rev-vdW-DF2 run on β-Si3N4(0001) with 6.0 NH2 and 6.0 NH per nm², band of the Si-N stretch of NH2 bonded to Hf and Si (the higher in wavenumber of 2 such; 3 modes per cell) at the reacting site after the step N-H* + HfBr4 → N-HfBr3* + HBr, 1.5 nm² cell (remark: the product may have lower forms) finished: mean length of the stretching bonds = 1.763 Å
r2SCAN+rVV10 run on α-cristobalite SiO2(101) with a single-silanol density of 4.9 nm⁻², band of the O-H stretch of weakly hydrogen-bonded OH bonded to Si (the 3rd highest in wavenumber of 3 such; one mode per cell) at the reacting site after the step Zr-O-H* + HfCl4 → Zr-O-HfCl3* + HCl (earlier: ZrCl4 binds at O-H and loses Cl as HCl, then H2O replaces the grafted group's Cl with OH, releasing HCl (three times)), 1.6 nm² cell (remark: the product may have lower forms) finished: mean length of the stretching bonds = 0.971 Å, Cartesian force constant between the bond's two atoms (along the bond) = 45.2 eV/Å², hydrogen-bond length from H to Cl = 2.37 Å